Simulation summary

Formula  Symmetry  System  Theory  Result
Ti3GaC  Pm-3m  +1.5% biaxial strain in the (001) plane  GGA-PBEsol  density of states within about 0.2 eV of the Fermi level 0.638 states/eV per atom; energy relative to the unstrained cell 7.567 meV/atom; mean in-plane stress, positive in tension 5.574 GPa
NiAl₂S₄  C2/m  -  HISS  largest spin moment on one atom 1.617 μB
ScIr₂Ga  Fm3̄m  -  DFT-LDA  bulk modulus 231 GPa
HfZr₂Se₆  P3̄1c  +2% biaxial strain in the (0001) plane, other dimensions held  GLLB-SC  mean electron mass 0.64 m_e